compound & symmetry & measured & functional & result \\
\hline
Y2NiZn7 & P-4m2 & - & DFT (r2SCAN) & states at the Fermi level per eV per atom of its element (Y 4d) 1.18; states at the Fermi level per eV per atom of its element (Ni 3d) 0.71; states at the Fermi level per eV per atom of its element (Zn 3d) 0.011 \\
ferrous bromide (FeBr2) & Ibam & FeBr2 (CdI2 type, P-3m1): ordered moment 4.4 μB (for Fe, extrapolated to 0 K) & hybrid DFT (HSE06) & sizes of the largest moments within atomic spheres (Fe) 3.55 μB \\
SnRhY4Ge4 & C2/m & - & DFT (r2SCAN) & plasma frequency 2.11 eV; rms Fermi velocity 3.17 ×10⁵ m/s; resistivity times mean free path 37.5 ×10⁻¹⁶ Ω m²; lowest plasma frequency 1.66 eV; highest plasma frequency 2.45 eV; resistivity times mean free path along best axis 30.1 ×10⁻¹⁶ Ω m² \\
Tm15S22 & C2/m & - & DFT (r2SCAN) & interband ε2 (3 eV) 0.85; interband ε2 (5 eV) 8.2 \\
TiCrBr6 & C2/c & - & r2SCAN+U+rVV10 & quadrupole coupling size (Ti) 49.7 MHz; highest NQR line (Ti) 10.6 MHz \\
RuBiY2O8 & Cmmm & - & DFT (r2SCAN) & gap slope with pressure -0.7 meV/GPa; calculated gap slope with log volume 0.11 eV; calculated least direct gap slope with log volume 0.15 eV; log moment slope with log volume 0.79; hydrostatic bulk modulus 154 GPa \\
Sr3Pd3Al8 & Immm & - & DFT (r2SCAN) & electrons per atom (filled shells, Pd 4d) 9.4; band centre from the Fermi level (filled shells, Pd 4d) -3.51 eV; electrons per atom (filled shells, Al 3p) 2.4; band centre from the Fermi level (filled shells, Al 3p) -2.73 eV \\
TbOF & R-3m & TbOF (phase not stated): density 7.89 g/cm³ & DFT (r2SCAN) & shear modulus 71.5 GPa; Young's modulus 185 GPa; Poisson ratio 0.30; density 8.08 g/cm³; hydrostatic bulk modulus 151 GPa; universal anisotropy index 0.43 \\
CsCuPSe3 & P21/c & - & r2SCAN+rVV10 & electron mass (along b) 0.56 m_e; electron mass (at 6° from [10−1]) 0.67 m_e; electron mass (at 10° from [101]) 0.98 m_e \\
Ti3SnB & P63/mmc & - & DFT (r2SCAN) & interband ε2 (0.5 eV) 43; interband ε2 (0.75 eV) 43; interband ε2 (1 eV) 36; interband ε2 (1.25 eV) 30; interband ε2 (1.5 eV) 24; interband ε2 (2 eV) 14 \\
GeAt2 & R-3m & - & r2SCAN+rVV10 & distance to the next valence band 0.71 eV \\
BaZrSi2O7 & P21/c & - & r2SCAN shifted to the HSE06 gap & onset of direct absorption at 1 per μm 6.76 eV; calculated onset above band gap 0.09 eV; onset of direct absorption at 10 per μm 6.92 eV; direct absorption at 589 nm 0.00 per μm; efficiency of an ideal solar cell 0.5 μm thick by direct absorption 0.0 % \\